{"compound": "AlVGe", "space_group": "P3212, #153", "method": "r²SCAN", "formation enthalpy [eV atom⁻¹]": -0.23}
{"compound": "FeSrF5", "space_group": "Immm, #71", "method": "r2SCAN+U", "formation enthalpy [eV atom⁻¹]": -3.30}
{"compound": "Ti2La3O7", "space_group": "Fmmm, #69", "method": "r2SCAN+U", "formation enthalpy [eV atom⁻¹]": -3.43}
{"compound": "PaKTe2", "space_group": "R-3m, #166", "method": "r2SCAN+rVV10", "formation enthalpy [eV atom⁻¹]": -1.15}